Computed values

Within PBEsol, a neutral Sc interstitial in ScFe₂SnO₆ (space group R3, #146) (relative to the pure elements, supercell of 40 atoms) is found to have a defect formation energy of -1.3 eV.
A neutral vacancy on the Pt sublattice (site 3 of 3) in Sc₂Pt₈As (space group P4/mmm, #123) (relative to the pure elements, supercell of 33 atoms) was studied in BEEF-vdW (remark: doubtful: it includes the strain energy of another functional's geometry), where its defect formation energy equals 0.9 eV.
Neutral antisite Rh on the Co sublattice in ScRhCoSi₂ (space group I4̄m2, #119) (relative to the pure elements, supercell of 25 atoms) was studied in optB88-vdW (remark: doubtful: it includes the strain energy of another functional's geometry), where its defect formation energy equals -0.5 eV.
A neutral Nb vacancy in ZrNb2Fe9 (space group R-3m) (36-atom cell, from the pure elements) was studied in PBEsol, where its defect formation energy equals 3.8 eV.